DFT results

V_O with 2 N substituting for 2 adjacent O, near the amorphous La<sub>2</sub>O<sub>3</sub>/amorphous SiO<sub>2</sub> interface, 1.8 Å into the amorphous La2O3 from interface 1; r2SCAN (remark: one site in one model; a metastable level in HSE06; involves a charge at which two N have bonded as N2 or its anion; the defect moves or rebonds away from this site; includes a wider rearrangement of the stack; the same calculation in HSE06 missed its lab check); +1/0 CTL referenced to the VBM of amorphous La<sub>2</sub>O<sub>3</sub> 1.81 eV